rev-vdW-DF2//r2SCAN+rVV10 gives the reaction Al(Me2amd)* + F* + H(Me2amd)(g) → Al(Me2amd)2* + HF(g) (Me2amd = N,N'-dimethylacetamidinate) at a top Al atom (originally bonded to 3 F and 3 O) on fluorine-passivated α-Al2O3(0001) with 10.2 fluorine atoms per nm² (for a reconstructed variant of the surface, lateral cell area 1.37 nm²) (remark: not checked against measurements; the starting site has a lower form; the surface has many rebuilt forms, and lower ones may exist) a reaction energy of the ligand's uptake of -0.19 eV.